Task: estimate the r²SCAN result for Nb₅Ge₃B (#140).
Answer: calculated energy gap 0.0 eV